DFT results

- hR6-CaSi2, In_{Si} center (site 1 of 2), substitution level 1/16: PBEsol substitution energy 0.76 eV